First-principles data

| compound | space group | method | electron complexity factor (HSE06) | me* (HSE06, lightest direction) [m_0] | HSE06 electron effective mass along the heaviest direction [m_0] | smallest HSE06-calculated vertical energy difference between the electron band and the next band near the CB edge [eV] | assured electron complexity factor (HSE06) | assured electron density-of-states effective mass (HSE06) [m_0] |
|---|---|---|---|---|---|---|---|---|
| rhombohedral SnGeTe₂ | #160 | hybrid DFT (HSE06) | 3.3 | 0.12 | 0.24 | 0.18 | 3.3 | 0.40 |
| rhombohedral As₂Te₃ | - | hybrid DFT (HSE06) | 6.8 | 0.08 | 0.28 | 0.39 | 1.6 | 0.20 |
| Sc2GeSe4 | R-3m | hybrid DFT (HSE06) | 3 | 0.26 | 20.43 | 0.16 | 3 | 0.73 |
| orthorhombic Sb₂Se₃ | #62 | hybrid DFT (HSE06) | 4.1 | 0.17 | 2.89 | 0.00 | 4.1 | 0.97 |